DFT results

Cd$_{3}$Zn$_{2}$Te$_{5}$ [Cm, No. 8] by PBEsol → directional harmonic mean hole mass ⟨1/m$_{h}$*⟩⁻¹ 0.165 m_e, shear modulus (VRH average) 17.34 GPa, E$_{Hill}$ 46.03 GPa, Voigt-Reuss-Hill Poisson ratio ν$_{VRH}$ 0.327, longitudinal wave velocity of the polycrystalline aggregate 3.403 km s⁻¹